Computed values

Within vdW-DF, a silicon atom occupying a gallium lattice site (SiGa) in CdGa2 (P-3m1, no. 164) (1 of 18 replaced) (remark: doubtful) is found to have an electronic DOS in a window of about ±0.4 eV centered on the Fermi energy of 0.386 states/eV per atom.